Simulation summary

Within RPBE, a substitutional O impurity at the F site (O_F) in magnesium difluoride (space group P3₁21, no. 152) (doped with 5.56% oxygen) is found to have a net spin moment of the cell of 1 μB and a largest spin moment on one atom of 0.524 μB.
Within PET-MAD-S 1.6 (machine-learned potential), a neutral vacancy on the Nb sublattice (V_Nb) in WC-type niobium(III) nitride (36-atom cell, N-rich growth conditions) is found to have a defect formation energy of 0.15 eV.
P substituting for Si (next to 2 C) in Si3C (space group P-4m2) (4.17% P) was studied in PBE, where its lattice constant a equals 3.453 Å, its lattice constant c equals 4.993 Å, its mean distance from the doped site to its 2 nearest neighbours equals 1.957 Å and its change in volume per atom equals -0.276 %.
Mn₃AlC (manganese aluminum carbide) (space group Pm3̄m, no. 221) was studied in r²SCAN, where its volume equals 12.4 Å³/atom.
the (010) SnGe₄Te₅ surface (space group Cm, no. 8) (thickness t = 4.2 Å) was studied in PBEsol, where its surface energy equals 0.29 J/m2.
Within LDA, a substitutional Bi impurity at the Si site (Bi_Si) in MoGeSi (space group I4mm, no. 107) (1 out of 9) is found to have a density of states within about 0.4 eV of the Fermi level of 0.220 states/eV per atom.
A neutral vacancy on the In sublattice (V_In) (site 2 of 3) in Pt₂In₃Ga intermetallic (space group P4̄m2, no. 115) (24-atom host supercell, chemical potentials taken from the elemental phases) was studied in PET-MAD-S 1.6 (machine-learned potential), where its defect formation energy equals 1.65 eV.
The (110) surface of Pt2CdZn (space group P4/mmm) (4.1 Å film) was studied in LDA, where its surface energy equals 2.08 J/m2.